Calculated properties

Compound; Symmetry; Case; Functional; Remark; Result
3C-SiC; F-43m; B on Si's site next to a vacancy of C, in its lowest form at each charge; DD-r²SCAN; not checked against measurements; "lowest principal value of the defect elastic dipole, q = +1, Fermi energy at the valence-band maximum (expansion positive) -15.7 eV; elastic dipole tensor, middle principal component, q = +1, EF at VBM, positive if the defect expands the lattice -15.7 eV; largest principal value of the elastic dipole tensor in charge state +1 with the Fermi level at the VBM (positive for lattice expansion) 2.0 eV"
CoSi₂(111) without adsorbates, its outer trilayer consisting of one Co plane between two Si planes; -; "surface Co atom (bonded to 7 Si, and to S of the adsorbate; 0.6 Å below the adsorbate-free surface's top heavy atom) beside intact adsorbed SO2, coverage 0.91 per nm²"; PBEsol ΔSCF on r²SCAN+rVV10 geometries; "its lab check passed, but had no case like this; its calibration, in a metal, may not carry over"; Co 2p3/2 XPS peak position on a Fermi-referenced binding-energy scale calibrated with one measured line 778.74 eV
2H-MoTe2 (P63/mmc) with Nb on 12.5% of the Mo sites (1.6×10²¹ cm⁻³); -; bulk layered crystal, periodic array of neutral dopants, at the undoped r2SCAN+rVV10 lattice, no spin-orbit coupling; r²SCAN on r²SCAN+rVV10 geometries; the same calculation in HSE06 missed its lab check; "c-axis optical mass m*_opt (undoped host, rigid bands, same hole concentration) 2.82 m_e; optical (conductivity) effective mass of holes normal to the c axis (undoped host, RBA, same carrier density) 1.14 m_e"
freestanding (011)-oriented ZrO₂ thin film 8 cation layers thick, cut from the ferroelectric orthorhombic Pca2_1 phase; -; polar axis c, with 5 H2O taken up on each face per 38 Å² cell; LDA on r²SCAN+rVV10 geometries; not checked against measurements; relative energy of the parent bulk polymorph, referenced to bulk monoclinic P21/c 40.1 meV per cation
bare copper(111); -; dicarbonyl(cyclopentadienyl)(ethyl)ruthenium adsorbed, 0.88 nm² cell; RPBE//r²SCAN+rVV10; not checked against measurements; molecular E_ads, negative for exothermic adsorption 0.47 eV
isolated neutral He–Tc diatomic system; -; lowest electronic state found, spin-unrestricted; scalar-relativistic r²SCAN; -; "⟨S²⟩ at 0.07 Å 0.77; ⟨S²⟩ at 0.1 Å 3.75; ⟨S²⟩ at 0.125 Å 3.75; ⟨S²⟩ at 0.15 Å 3.75; ⟨S²⟩ at 0.2 Å 3.75; ⟨S²⟩ at 0.25 Å 3.75"
amorphous SiO₂ capped with amorphous La₂O₃; -; model's 34 O atoms bonded to four La in the amorphous La2O3 in a stack; PBEsol on HSE06 geometries; "atoms' shifts narrowly missed their lab check; one small model of the interface"; "average initial-state O 1s core-level shift relative to the mean binding energy inside the amorphous La₂O₃ 0.04 eV; minimum initial-state O 1s core-level shift relative to the mean line inside the amorphous La₂O₃ -0.26 eV; maximum O 1s binding-energy shift in the initial-state approximation, referenced to the mean in the amorphous La₂O₃ interior 0.43 eV"
anatase titanium dioxide; I4₁/amd, No. 141; Cu incorporated on the Ti sublattice (Cu(Ti)), charge 0, spin 3/2, about C2v symmetry, nucleus: O with 2 Ti at 1.90 to 1.94 Å and 1 Cu at 1.99 Å, 1.99 Å from the atom with the most spin, mean of 2 alike; HSE06; a lower, rearranged state exists; spin-up minus spin-down p occupation in the atom's PAW sphere 0.108 electrons
Si in place of Ga at the 180° domain wall on (10-10) in wurtzite GaN; -; the zigzag inversion boundary IDB*, charge +1, one defect per 99 Å² of wall, wall moving held flat; HSE06 on r²SCAN+rVV10 geometries; not checked against measurements; domain-wall motion barrier without the defect, for the same wall area 3.425 eV
substitutional N on a threefold-coordinated Ge site with three Ge neighbors near the Al₂O₃/Ge(001) interface; -; 0.3 Å into the Ge from interface 1, the upper (001) face of Ge against Al2O3; HSE06; "one site in one model; one charge is only metastable; this method missed its lab check"; "(+1/0) charge transition level above the Ge VBM -0.18 eV; (-1/-2) charge transition level above the Ge VBM 0.71 eV"
reaction of [TeO(OH)₅]⁻ with C₃H₄O₄ in water to give [Te(C₃H₂O₄)(OH)₅]⁻ and H₂O; -; ligand, in any protonation state: malonate; r²SCAN-D4/SMD//B3LYP-D4 with no outer waters; not checked against measurements, and ωB97M-V/SMD's mean absolute error on binding constants is 8.1 log units; decimal logarithm of the equilibrium constant K at 25 °C 3.4
reaction cyclo[CH2CHCHCHCHCH]* → C6H6* + H* on Si-terminated TiSi(210) (axes b < c < a); -; -; harmonic transition-state theory on r²SCAN+rVV10//rev-vdW-DF2; the same calculation in rev-vdW-DF2 missed its lab check on barriers; "lg(k_fwd/s⁻¹) at 200 °C 9.8; lg(k_fwd/s⁻¹) at 300 °C 10.6; lg(k_fwd/s⁻¹) at 400 °C 11.2; 300 °C reverse rate constant per site at unit coverages, log10(k/s⁻¹) 3.9"
reaction Ir(O)H₂(g) + e⁻ → IrH₂(g) + O⁻(g); -; -; ωB97M-V//ωB97X-D3(BJ); not checked against measurements; thermodynamic energy threshold E_thr at 0 K 2.95 eV
adsorbed SiH₃(NiPr₂) on clean TiN(100); -; coverage 0.86 per nm², intact; rev-vdW-DF2; the same calculation in r2SCAN+rVV10 missed its lab check; adsorption energy, negative when adsorption is favourable -1.35 eV
a-InGaO (In:Ga = 1:5); -; "O atom (bonded to 3 Ga; 3.49 Å from the defect) at interstitial H (charge -1; as a hydroxyl; nearest metals Ga at 2.5 Å, In at 2.6 Å, Ga at 2.7 Å, Ga at 3.0 Å and Ga at 3.1 Å)"; HSE06 on r²SCAN geometries; "such values missed their lab check; a learned potential made the glass; metals trap two of the electrons, and in HSE06 such forms are almost never as stable as charge +1"; ¹⁷O quadrupole coupling C_Q (eQV_zz/h) -5.28 MHz
elementary step CHNH* + * → CNH* + H* on TaSi₂(101̄2) with Si termination; -; -; rev-vdW-DF2; not checked against measurements; ΔEr (each adsorbed species calculated separately) 0.06 eV
bare Rh(111); -; adsorbed product of the step RuCp2 → Ru(C5H5)* + C5H5*, coverage 1.01 per nm²; r²SCAN on r²SCAN+rVV10 geometries; the product may have lower forms; work function with the adsorbate present 3.87 eV
gallium-doped wurtzite Al₀.₆₇Sc₀.₃₃N (16.7% of cation sites); -; (0001) film at 0% biaxial strain, one quasi-random Al24Sc16Ga8N48 cell; r²SCAN+rVV10; this method missed its lab check; "in-plane optical dielectric constant (perpendicular to c) 5.16; electronic dielectric constant along [0001] 5.39"
amorphous SiO2 with 4.1 OH per nm²; -; "reaction O-H* + Ru(acac)2(CO)2 → O-Ru(acac)(CO)2* + Hacac (Ru(acac)2(CO)2 = bis(acetylacetonato)dicarbonylruthenium) at a full inhibitor layer of bis(dimethylamino)dimethylsilane (bound by SiMe2(NMe2)2 + H* → SiC4H12N* + C2H7N; 2.1 per nm²), 1.45 nm² cell, gas at 10 Pa"; transition-state theory on HSE06-D3(BJ)//r²SCAN+rVV10; "not checked against measurements; a structure isn't fully relaxed; from a constrained structure, not a true saddle; one patch of a glass that a learned potential made; the slab has a lower form; the top may be a constrained point on the way into the layer; with estimated vibrations"; "log10 of the net rate per site in s⁻¹ at 150 °C, for this reaction in the absence of competing ones -25.1; log10 of the net rate per site in s⁻¹ at 250 °C, for this reaction in the absence of competing ones -21.1; log10 of the net rate per site in s⁻¹ at 350 °C, for this reaction in the absence of competing ones -18.3"
intermetallic ScAuAl; P6̄2c, No. 190; r2SCAN structure; HSE06; -; "ballistic conductance per unit area across the (0001) plane 0.323 ×10¹⁵ S/m²; ballistic conductance per unit area across the (101̄0) plane 0.189 ×10¹⁵ S/m²; ballistic conductance per unit area across the (112̄0) plane 0.182 ×10¹⁵ S/m²; ballistic conductance per unit area across the (101̄1) plane 0.289 ×10¹⁵ S/m²"
Cl substituting for Al at the coincidence interface of Al-terminated θ-CuAl2(001) with Ti(0001); -; substituting for Al 0.4 Å from the interface plane, towards the Ti, one solute atom per 1.08 nm², matched at 3:15 surface cells, rotated by 15°, Ti strained by 0.1% and -3.6%; r2SCAN; "not checked against measurements; an idealized interface, with no sites tried inside the Ti; the partner has distorted; the host has moments that may be an artifact; the interface was relaxed in a higher electronic state; the solute relaxes over 1 Å off that site"; ΔE_seg from a substitutional site in bulk CuAl₂ (negative = attractive) -1.45 eV
surface-bound HCN on aluminum-terminated Al₃Ta(110); -; -; optB88-vdW//rev-vdW-DF2; the same calculation in rev-vdW-DF2 missed its lab check on binding energies; "harmonic Gibbs free energy of adsorption at 10 Pa and 200 °C -0.06 eV; harmonic Gibbs free energy of adsorption at 10 Pa and 300 °C 0.20 eV; harmonic Gibbs free energy of adsorption at 10 Pa and 400 °C 0.46 eV"
gaseous CHI2; -; name: diiodomethyl radical; binary-encounter-Bethe (BEB) theory on Hartree-Fock orbitals with an ωB97M-V threshold; not checked against measurements; "total electron-impact ionization cross section at the peak 12.6 Å²; energy of the electron-impact ionisation cross-section maximum 57 eV"
gas-phase electron-impact dissociative ionization Cu(CO) + e⁻ → CO⁺ + Cu + 2e⁻; -; -; B2GP-PLYP-D3(BJ)//ωB97X-D3(BJ); not checked against measurements; thermodynamic energy threshold E_thr at 0 K 14.48 eV
zirconium monosilicide (ZrSi); Cmcm, No. 63; jump of one host Zr atom into a neighboring Zr vacancy, 3.44 Å jump with fractional vector 0, 0.29, -0.5; RPBE + a wind-force scattering model; "the same calculation in r2SCAN missed its lab check; the calculated sign isn't robust; its sign is often wrong in transition metals"; wind effective valence times resistivity, K, with the current parallel to the atomic jump (negative sign for a wind force along the electron flow) -4 μΩ-cm
0°-aligned HfS₂-on-GaS heterobilayer in the AbbA CaB registry; -; sites lettered from the bottom, anions in capitals, strained to a common lattice; LDA; not checked against measurements; "E_VBM − E_vac (top side) -6.216 eV; vacuum-aligned CBM (top-side vacuum reference) -5.479 eV"
gas-phase protolysis Ru(EtCp)(dmpd) + HCl → Ru(dmpd)Cl + EtCpH; -; EtCpH: 1-ethylcyclopentadiene, dmpd: 2,4-dimethylpentadienyl; ωB97X-D3(BJ); -; "length of the reacting Ru–C bond in the first reactant 2.18 Å; Mayer bond index for the Ru-C bond that reacts in the first reactant 2.23; Hirshfeld atomic charge on ruthenium in reactant 1 0.34 e; second reactant's reacting H–Cl bond length 1.28 Å; H–Cl Mayer bond order in the second reactant (reacting bond) 0.99"
β-Si3N4; P63/m; interstitial Ta, in its lowest form at each charge; HSE06; not checked against measurements; defect relaxation volume for q = 0 3.8 Å^3
low-density amorphous InGaZnO₄ (5.24 g/cm³); -; "O atom (bonded to 1 In, 1 Ga and 1 Zn; 3.65 Å from the defect) at an O vacancy (charge +2; the missing O was bonded to 2 Ga and 1 Zn; nearest metals Zn at 2.8 Å, Ga at 3.0 Å, Ga at 3.1 Å, Ga at 3.1 Å and Zn at 3.1 Å)"; HSE06 on r²SCAN geometries; "such values missed their lab check; a learned potential made the glass; includes a lasting rearrangement of the glass"; ¹⁷O quadrupole coupling C_Q (eQV_zz/h) 6.50 MHz
amorphous AlN; -; reaction Al-N + NH3 → Al-NH2 + H-N of one molecule with one Al-N bond, at one 1.86 Å bond picked for a low product, with the attacked Al bonded to 4 N, and the leaving N to 4 Al at angles of 94°, 101° and 139° to the bond; r²SCAN on r²SCAN+rVV10 geometries; "the same calculation in r2SCAN+rVV10 missed its lab check on reaction energies; a learned potential made the glass; other bonds change too; the search is unsure in glasses with a metal; the attacked bond doesn't fully break; includes a lasting rearrangement of the glass"; reaction energy relative to the gas-phase molecule and the pristine glass (negative = exothermic) -0.52 eV
gas-phase dissociative ionization e⁻ + MoMeF3 → MoMeF2 + F⁺ + 2 e⁻; -; -; PBE0-D3(BJ)//ωB97X-D3(BJ); not checked against measurements; thermodynamic energy threshold E_thr at 0 K 22.40 eV
hydroxylated hexagonal La2O3(0001), with 10.0 OH per nm²; -; inhibitor layer of (dimethylamino)trimethylsilane (bound by SiMe3(NMe2) + H* → SiC3H9* + C2H7N), 1.20 nm² cell; ωB97M-V//r²SCAN+rVV10; "r2SCAN+rVV10 missed its lab check on layers' densities and losses; the slab has a lower form; this layer may not form"; "reaction energy per molecule for raising the grafting density from 0 to 0.8 nm⁻² -1.15 eV; reaction energy per molecule for raising the grafting density from 0.8 to 1.7 nm⁻² -1.21 eV; reaction energy per molecule for raising the grafting density from 1.7 to 2.5 nm⁻² -1.28 eV; reaction energy per molecule for raising the grafting density from 2.5 to 3.3 nm⁻² 0.07 eV"